With PBE, we obtain for trigonal W₂Sn₂SSe₇ [P3m1, trigonal] a mean density of states in a window of roughly ±0.4 eV centred on EF of 0.246 states/eV per atom.
With RPBE, we obtain for trigonal Ag₅SnPbO₆ [P312, trigonal] a mean density of states in a window of roughly ±0.4 eV centred on EF of 0.124 states/eV per atom.